[PBEsol] TlAgBi2SnSe2S3 in R3m, carriers: holes, per-atom: 0.05 (remark: the doped crystal may be unstable): SC transition temperature (hole-doped, 0.05 h⁺/atom) = 21.7 K, superconducting critical temperature T_c at a hole doping of 0.05 per atom (anisotropic theory) = 21.3 K, λ_ep (hole-doped, 0.05 h⁺/atom) = 2.07, Allen–Dynes logarithmic average frequency (0.05 holes/atom) = 10.3 meV
[PBEsol] Ga4N3 in C2/m, #12, carriers: holes, per-atom: 0.05: SC transition temperature (hole-doped, 0.05 h⁺/atom) = 4.3 K, superconducting critical temperature T_c at a hole doping of 0.05 per atom (anisotropic theory) = 4.2 K, λ_ep (hole-doped, 0.05 h⁺/atom) = 0.57, Allen–Dynes logarithmic average frequency (0.05 holes/atom) = 20.8 meV